[perturbation theory (r2SCAN)] Zn2AsI (#122): high-frequency dielectric constant used as input to AMSET = 7.0
[G₀W₀@r2SCAN] BaIn4Te7 (#31): G0W0 Fermi surface complexity factor for electrons = 2.1, me* (G0W0, lightest direction) = 0.17 m_0, G0W0 electron effective mass along the heaviest direction = 1.63 m_0, assured electron Fermi-surface complexity factor Nv*K* at the G₀W₀ level = 2.1, assured electron DOS mass mde from one-shot GW = 0.66 m_0